1. Na$_{3}$BiO$_{4}$ (I4/mmm, tetragonal): DFT (r2SCAN) crystallographic density D$_{x}$ 5.564 g cm⁻³, mean nearest-neighbour distance 2.185 Å, average nearest-neighbor distance around Na (CN = 6) 2.410 Å